compound; space group; system; theory; remark; result
La4InGa2; R-3m; Mg substituting for In, 1 in 4; r2SCAN; -; "lattice parameter along the a axis 5.332 Å; lattice parameter c 25.91 Å; avg. dopant–NN distance (14 neighbors) 3.507 Å; volume change per atom -0.390 %"
cubic Mn₇Co; No. 225; substitutional Ga impurity at the Co site, 1 of 4 replaced; PBEsol; doubtful; "lattice parameter along the a axis 6.952 Å; avg. dopant–NN distance (12 neighbors) 2.549 Å; volume change per atom 2.363 %"
trigonal Sr₃Bi₂; No. 164; -; HSE06; -; "lattice parameter along the a axis 5.636 Å; lattice parameter c 7.422 Å; D_calc 5.537 g/cm³; avg. NN distance r_NN 3.403 Å; shortest interatomic distance 3.350 Å"
rhombohedral Bi₆TeO₁₂; No. 148; substitutional Sb impurity at the Bi site, 1 of 12 replaced; HSE06; -; "lattice parameter along the a axis 10.57 Å; lattice parameter c 9.294 Å; avg. dopant–NN distance (7 neighbors) 2.602 Å; volume change per atom 0.612 %"
tetragonal CaMg₆ZnO₈; No. 123; -; r2SCAN; -; "lattice parameter along the a axis 4.322 Å; lattice parameter c 8.557 Å"
tetragonal AuCuIn₂Te₄; No. 121; substitutional Cd impurity at the In site, 1 of 8 replaced; r2SCAN; -; "lattice parameter along the a axis 6.357 Å; lattice parameter c 12.54 Å; avg. dopant–NN distance (4 neighbors) 2.824 Å; volume change per atom -0.617 %"
BaPtTeO6; P312; -; HSE06; -; "lattice parameter along the a axis 5.235 Å; lattice parameter c 5.821 Å; D_calc 6.683 g/cm³; avg. NN distance r_NN 2.027 Å; shortest interatomic distance 1.937 Å"
tetragonal Ba₅InGa₂; No. 140; -; r2SCAN; -; "lattice parameter along the a axis 8.857 Å; lattice parameter c 17.29 Å"
Na2MnSiO4; Pc; Li substituting for Na (site 1 of 2), 1 in 8; r2SCAN; -; "lattice parameter along the a axis 5.279 Å; b 5.635 Å; lattice parameter c 8.629 Å; avg. dopant–NN distance (4 neighbors) 2.115 Å; volume change per atom -2.147 %"
tetragonal VMnIr₂; No. 123; substitutional Ru impurity at the Ir site, 1 of 16 replaced; r2SCAN; doubtful; "lattice parameter along the a axis 3.871 Å; lattice parameter c 3.621 Å; avg. dopant–NN distance (12 neighbors) 2.675 Å; volume change per atom -0.115 %"
tetragonal Ta₃Nb₄Fe; No. 123; substitutional vanadium impurity at the Nb site (14-fold site), 1 of 16 replaced; PBEsol; -; "lattice parameter along the a axis 3.207 Å; lattice parameter c 12.86 Å; avg. dopant–NN distance (14 neighbors) 2.890 Å; volume change per atom -0.836 %"
LuScTa2O8; P2; Mo substituting for Ta (site 2 of 2), 1 in 4; r2SCAN; -; "lattice parameter along the a axis 4.925 Å; b 5.679 Å; lattice parameter c 5.181 Å; avg. dopant–NN distance (6 neighbors) 1.991 Å; volume change per atom -0.538 %"
Ge3Si2C; I-4m2; -; r2SCAN; -; "lattice parameter along the a axis 3.696 Å; lattice parameter c 15.82 Å"
tetragonal FeCo₃Ni₁₂; No. 123; substitutional Mn impurity at the Co site (site 1 of 2), with 16.7% manganese; r2SCAN; -; "lattice parameter along the a axis 3.491 Å; lattice parameter c 14.12 Å; avg. dopant–NN distance (12 neighbors) 2.493 Å; volume change per atom 0.599 %"
HfMoFe4; F-43m; -; PBEsol; -; lattice parameter along the a axis 6.705 Å
tetragonal Rh₄InSe₈; No. 119; -; r2SCAN; -; "lattice parameter along the a axis 7.496 Å; lattice parameter c 10.61 Å"